Within r2SCAN meta-GGA, Ni7B [No. 63] (remark: the magnetic order is undecided) is found to have a magnetic moment of 0.0 μB/atom.